WC run on BiKTe₂ in R3̄m, no. 166, +1.6% (0001) biaxial strain finished: conduction-band effective mass = 0.14 m_e